Computed values

Crystal; Space group; System; Theory; Remark; Result
iridium (Ir); Fm-3m, No. 225; pure shear stress on the (110) plane in the [001] direction; DFT (PBEsol); "the same calculation in r2SCAN missed its lab check; in r2SCAN an instability sets in before the peak"; ideal shear strength (first maximum of the true stress) 42.2 GPa
BN; F-43m; in shear on (111) along [1-10], other stresses relaxed; HSE06 on r2SCAN geometries; the same calculation in r2SCAN missed its lab check; τ_ideal (est. at r2SCAN γ_peak) 80.0 GPa
germanium (Ge); Fd-3m, No. 227; pure shear stress on the (110) plane in the [1-10] direction; DFT (PBEsol); the same calculation in r2SCAN missed its lab check; ideal shear strength (first maximum of the true stress) 5.43 GPa
titanium mononitride (TiN); Fm-3m, No. 225; pure shear stress on the (111) plane in the [-1-12] direction; DFT (PBEsol); "the same calculation in r2SCAN missed its lab check; in r2SCAN an instability sets in before the peak"; ideal shear strength (first maximum of the true stress) 32.2 GPa
InP; F-43m; in shear on (110) along [001], other stresses relaxed; r2SCAN meta-GGA; this method missed its lab check; "ideal shear strength (first maximum of the true stress) 11.6 GPa; ideal-strength-to-shear-modulus ratio 0.253"
tungsten silicide (WSi2); I4/mmm, No. 139; C11b-type structure, fully relaxed shear deformation in the (001)[110] system; r2SCAN meta-GGA; this method missed its lab check; "ideal shear strength (first maximum of the true stress) 39.5 GPa; ideal-strength-to-shear-modulus ratio 0.179"
AlAs; F-43m; in shear on (111) along [1-10], other stresses relaxed; HSE06 on r2SCAN geometries; the same calculation in r2SCAN missed its lab check; τ_ideal (est. at r2SCAN γ_peak) 7.57 GPa
RuAl; Pm-3m; under a constant hydrostatic tension of 2 GPa, in shear on (110) along [001], other stresses relaxed, stress and strain counted from the hydrostatic state; DFT (PBEsol); "not checked against measurements; in r2SCAN an instability sets in before the peak"; "ideal shear strength (first maximum of the true stress) 17.9 GPa; engineering shear strain γ at the ideal shear strength 22.5 %"
aluminium oxide (Al2O3); R-3c, No. 167; corundum structure, (01-12)[01-1-1] shear, all other stress components relaxed; r2SCAN meta-GGA; this method missed its lab check; "ideal shear strength (first maximum of the true stress) 38.9 GPa; ideal-strength-to-shear-modulus ratio 0.201"
elemental silicon (Si); Fd-3m, No. 227; ordered alloy formed by replacing 1 out of every 16 Si atoms with Be, F-43m Si15Be cell, zero net charge, (111)[11-2] shear deformation with all other strains free to relax; HSE06 on r2SCAN geometries; "not checked against measurements; earlier instabilities weren't tested"; τ_ideal (est. at r2SCAN γ_peak) 8.26 GPa
aluminium nitride (AlN); P63mc, No. 186; ordered alloy formed by replacing 1 out of every 8 Al atoms with Cd, wurtzite phase, neutral Al7CdN8 cell with P3m1 symmetry, sheared on the (10-10) plane in the [-12-10] direction, all other stresses relaxed to zero; HSE06 on r2SCAN geometries; "not checked against measurements; earlier instabilities weren't tested"; τ_ideal (est. at r2SCAN γ_peak) 15.6 GPa
gallium(III) nitride (GaN); P63mc, No. 186; hexagonal wurtzite, shear plane (0001), shear direction [2-1-10], cell otherwise free to deform; RPBE; the same calculation in r2SCAN missed its lab check; ideal shear strength (first maximum of the true stress) 17.4 GPa
aluminium (Al); Fm-3m, No. 225; pure shear stress on the (001) plane in the [100] direction; DFT (PBEsol); "the same calculation in r2SCAN missed its lab check; in r2SCAN an instability sets in before the peak"; ideal shear strength (first maximum of the true stress) 4.62 GPa
LiTaO3; R3c; LiNbO3-type structure, in shear on (0001) along [2-1-10], other stresses relaxed; r2SCAN meta-GGA; this method missed its lab check; "ideal shear strength (first maximum of the true stress) 9.67 GPa; ideal-strength-to-shear-modulus ratio 0.097"
LN (LiNbO3); R3c, No. 161; LiNbO3-type, (01-12)[01-1-1] shear, other stress components relaxed; DFT (PBEsol); "the same calculation in r2SCAN missed its lab check; the functionals may not fail in the same way"; ideal shear strength (first maximum of the true stress) 9.41 GPa
ZrO2; P42/nmc; tetragonal structure, in shear on (010) along [100], other stresses relaxed; r2SCAN meta-GGA; "this method missed its lab check; in r2SCAN an instability sets in before the peak"; "ideal shear strength (first maximum of the true stress) 24.2 GPa; ideal-strength-to-shear-modulus ratio 0.141"